Calculated properties

monoclinic hafnium dioxide, copper interstitial (Cuᵢ), charge +3, atom: O with 1 Cu at 1.83 Å and 3 Hf at 2.18 to 2.24 Å, 1.8 Å from the defect
functional: PBEsol ΔSCF on r2SCAN geometries
remark: such values missed their lab check; less sure, as charge may have moved towards the hole
O 1s binding energy shift with respect to the corresponding site in the pristine bulk: 1.44 eV
O 1s core-level binding energy shift relative to the average over O sites in the perfect crystal: 1.20 eV

reaction TiCpCl3* + Al(CH3)3* → Al(CH3)3Cl* + TiCpCl2* on Al-terminated Al3Ti(110)
functional: optB88-vdW//rev-vdW-DF2
remark: the same calculation in rev-vdW-DF2 missed its lab check; only an estimate, as no saddle converged
ETS − EIS, with the reactants adsorbed separately as the initial state: 0.65 eV

Ba1 Ge2 Li1 (space group Pnma), geometry optimized at the r²SCAN level, axis convention b < a < c
functional: PBEsol
ρ₀λ product along a (constant mean free path approximation): 23.8 ×10⁻¹⁶ Ω m²
ρ₀λ product along b (constant mean free path approximation): 28.6 ×10⁻¹⁶ Ω m²
product of bulk resistivity and electron mean free path for current along c, with constant mean free path: 223 ×10⁻¹⁶ Ω m²
ρ0λ from the directionally averaged conductivity in the constant-mean-free-path approximation: 36.8 ×10⁻¹⁶ Ω m²

amorphous Si₃N₄ with NH₂ and NH surface densities of 4.3 and 4.3 nm⁻², respectively, O atom (bonded to C and Hf, and to Si of the surface) of intact adsorbed Hf(OMe)4, 0.86 nm⁻² coverage
functional: HSE06 ΔSCF on r2SCAN+rVV10 geometries
remark: its lab check passed, but had no case like this; one small patch, and a learned potential made the glass; the surface is metastable, as it has a lower form
O 1s XPS binding energy referred to the vacuum level of the surface before adsorption and calibrated to a single measured peak: 536.05 eV

isolated neutral Y–I diatomic system, ΔE = E_pair − ΣE_atom, lowest electronic state identified
functional: scalar-relativistic Hartree-Fock
remark: not checked against measurements
interaction energy at a separation of 2.4 Å: -1.619 eV

polar orthorhombic (Pca21) ZrO2 with Yb on 12.5% of the cation sites and compensating vacancies on 3.12% of the O sites, stress-free, one quasi-random Zr28Yb4O62 cell
functional: r2SCAN+rVV10
effective coordination number of ytterbium: 6.7
mean bond distance of Yb to its bonded neighbours: 2.250 Å
effective coordination number of zirconium: 6.5
mean bond distance of Zr to its bonded neighbours: 2.139 Å
effective coordination number of oxygen: 3.4
mean bond distance of O to its bonded neighbours: 2.149 Å

V_Cu at the fcc Cu(311) surface, bulk-terminated surface
functional: RPBE + transition-state theory with r2SCAN vibrations
remark: the same calculation in r2SCAN missed its lab check on pure metals' adatoms
log10[Dd (cm²/s)] along [01̄1] at T = 300 °C: -6.4
log10(δD_s / cm³ s⁻¹) at 100 °C along [01̄1]: -19.7
log10(δD_s / cm³ s⁻¹) at 300 °C along [01̄1]: -16.3
log10(δD_s / cm³ s⁻¹) at 400 °C along [01̄1]: -15.4

rutile TiO₂ with 2 Ti replaced by Al and 1 oxygen vacancy in a supercell of 8 formula units, most stable of the arrangements considered, (101) epilayer, 50% of the pseudomorphic strain on RuO₂, symmetry P1, ideal rutile lattice directions
functional: PBEsol
remark: not checked against measurements; undoped rutile TiO2 comes out much too soft; includes local shifts around the defects
mean polar off-centring of titanium along the a axis: 0.041 Å
mean Ti polar displacement ⟨ub⟩: 0.040 Å
mean Ti polar displacement ⟨uc⟩: 0.045 Å
ionic polarisation using formal charges: 13.2 μC/cm2

pristine Ru(0001), reaction [C6H5N]H* + Ru(EtCp)(NC4H4) → [C6H5N]Ru(NC4H4)* + EtCpH (Ru(EtCp)(NC4H4) = (ethylcyclopentadienyl)(pyrrolyl)ruthenium) at a full inhibitor layer of aniline (bound by aniline → C6H6N* + ½ H2; 1.9 per nm²), slab cell with a surface area of 1.57 nm²
functional: r2SCAN+rVV10
remark: not checked against measurements; other bonds change too
final-state energy with products adsorbed, relative to reactants at infinite separation: -0.40 eV
ΔE_rxn (separated reactants → separated products): 0.01 eV

N-containing (101) twin boundary of NiSi (structure type MnP, N in interstitial positions), solute concentration per unit boundary area: 0.99 nm⁻²
functional: RPBE
remark: not checked against measurements; a lower structure may exist
segregation energy from the same sort of site in bulk NiSi (negative if bound) at the most stable site: -1.07 eV

non-crystalline In-Ga oxide of metal composition In:Ga = 1:5, Ga atom (bonded to 5 O at 1.88 to 2.02 Å) (the higher in coupling of 2 such), defect-free quenched configuration #2
functional: HSE06 on r2SCAN geometries
remark: such values missed their lab check; a learned potential made the glass
⁷¹Ga NMR quadrupolar coupling parameter C_Q: 22.8 MHz

wz-Al₀.₆₇Sc₀.₃₃N with a cation-site In concentration of 2.08%, fully relaxed Al₃₁Sc₁₆InN₄₈ supercell, one special quasi-random structure
functional: r2SCAN+rVV10
mean net Bader charge of Al: 2.49 e
mean net Bader charge of Sc: 1.88 e
mean net Bader charge of In: 1.50 e
mean net Bader charge of N: -2.27 e